First-principles data

r2SCAN+rVV10 run on Ca3InAs3 (Pnma, orthorhombic) finished: volume = 25.6 Å³/atom
HSE06+D3 run on BiZnO2Cl (P21) finished: volume = 19.3 Å³/atom